At the r2SCAN level, Cs3SiSe3(1 1 0) surface (space group C2/m, No. 12) shows an ionisation energy of 3.19 eV.